Calculated properties

formula  case  method  remark  C_Q (e²qQ/h) of ¹⁷O [MHz]  η (EFG)
non-crystalline InGaZnO4  O atom (bonded to 1 In, 1 Ga and 2 Zn; 3.62 Å from the defect) at an O vacancy (charge +2; the missing O was bonded to 1 In, 1 Ga and 1 Zn; nearest metals Zn at 2.3 Å, In at 2.6 Å, Ga at 2.7 Å, Zn at 3.2 Å and In at 3.4 Å)  DFT (r2SCAN)  such values missed their lab check; a learned potential made the glass  3.02  0.89